Computed values

crystal & symmetry & theory & result \\
\hline
Ba$_{3}$ScTa$_{2}$O$_{9}$ & P$\bar{3}$m1, #164 & r2SCAN meta-GGA & real part of the relative permittivity at 633 nm 2.2; dielectric loss factor ε″ at 633 nm wavelength 0.81 \\
Cr$_{2}$Ti$_{7}$O$_{17}$ & P$\bar{1}$, #2 & r2SCAN+U shifted to the HSE06 gap & long-wavelength limit of the optical refractive index n$_{∞}$ 2.38; optical permittivity ε$_{opt}$ 5.65; RI at 589 nm 2.49; optical birefringence (λ → ∞) 0.154; birefringence at 589 nm 0.168; Abbe's number 15 \\
C14H28N2O6 & P-1 & r2SCAN+rVV10 & number of 2p electrons per carbon atom in filled states 2.8; centre of gravity of the occupied C 2p states with respect to the top of the valence band -4.95 eV; number of 1s electrons per hydrogen atom in filled states 0.7; centre of gravity of the occupied H 1s states with respect to the top of the valence band -5.21 eV; number of 2p electrons per oxygen atom in filled states 4.7; centre of gravity of the occupied O 2p states with respect to the top of the valence band -2.82 eV \\
Sc$_{8}$Zr$_{4}$In & C2/m, #12 & r2SCAN meta-GGA & density of states at the Fermi energy 1.14 per eV per atom \\
Ti$_{3}$Cu$_{4}$Si$_{4}$ & Immm, #71 & r2SCAN meta-GGA & electric field gradient V$_{zz}$ at Cu -1.68 ×10²¹ V/m²; asymmetry parameter of the electric field gradient at Cu 0.13; size of the Cu NMR quadrupolar coupling C$_{Q}$ 8.92 MHz; highest-frequency Cu NQR line 4.47 MHz \\
In$_{2}$CrGeSe$_{6}$ & C2/c, #15 & HSE06 hybrid DFT & calculated minimum direct band gap 0.47 eV \\
CaLa$_{2}$RuC$_{4}$ & C2/m, #12 & r2SCAN meta-GGA & bandwidth of hyperbolic dispersion 0.00 eV; average imaginary part of the interband relative permittivity (800–2500 nm) 23 \\
TlVCl$_{6}$ & R$\bar{3}$, #148 & r2SCAN+rVV10 & energy above the convex hull 45 meV/atom; cohesion energy 3.17 eV/atom; mass density 4.05 g/cm^3; E$_{form}$ (SOC) -1.253 eV/atom \\
Ce$_{2}$Ir$_{3}$Be & R$\bar{3}$m, #166 & r2SCAN meta-GGA & formation energy per atom -0.8 eV/atom \\
La$_{8}$As$_{3}$SeS$_{4}$ & R$\bar{3}$m, #166 & r2SCAN+rVV10 & spectral reflectance R(λ) at 450 nm 26 %; spectral reflectance R(λ) at 550 nm 20 %; spectral reflectance R(λ) at 633 nm 10 %; spectral reflectance R(λ) at 650 nm 9 % \\
Zr$_{6}$CrIn$_{2}$ & P$\bar{6}$2m, #189 & r2SCAN meta-GGA & density of states at the Fermi energy 0.84 per eV per atom \\
Y$_{3}$CS$_{2}$ & C2/m, #12 & r2SCAN meta-GGA & ratio of absorption cross-section to particle volume for a small sphere suspended in water at wavelengths of 400 to 700 nm 12 μm²/μm³; ratio of absorption cross-section to particle volume for a small sphere suspended in water at wavelengths of 700 to 1350 nm 23 μm²/μm³ \\
Ni9Ga2S2 & I-4m2 & r2SCAN meta-GGA & elastic constant C$_{11}$ 248 GPa; elastic constant C$_{12}$ 118 GPa; elastic constant C$_{13}$ 138 GPa; elastic constant C$_{33}$ 221 GPa; elastic constant C$_{44}$ 75.9 GPa; elastic constant C$_{66}$ 83.4 GPa \\
KSrFeAmO6 & F-43m & r2SCAN+U & electron DOS effective mass 5.7 mₑ; effective conduction band density of states (300 K) 3.4e+20 cm^-3; energy of the next same-spin conduction band above the lowest conduction band 0.60 eV; exchange splitting between the conduction band minima of the two spin channels 1.56 eV; valence-band hole effective mass 5.1 mₑ; hole DOS effective mass 9.3 mₑ \\
Sr2AgN & R3m & r2SCAN+SOC & spin-splitting energy ΔE (VB) 29 meV; SOC-induced conduction-band spin splitting 0.00 meV \\
Pt2Mo-type VNi$_{2}$ & - & r2SCAN meta-GGA & formation energy per atom -0.2 eV/atom \\